| compound | case | method | remark | d_7,8 (cation layers numbered from the P+ surface) [Å] |
|---|---|---|---|---|
| vacuum-separated Hf0.5Zr0.5O2 (011) slab containing 8 cation planes and constructed from the non-centrosymmetric orthorhombic structure (space group Pca2_1) | polar c axis, alternating Hf/Zr planes, 2 × (F⁻ added to the positive face, O → F on the negative face) per 37 Å² surface cell | r2SCAN+rVV10 | not checked against measurements; it may have no barrier to the lower form; only metastable | 1.716 |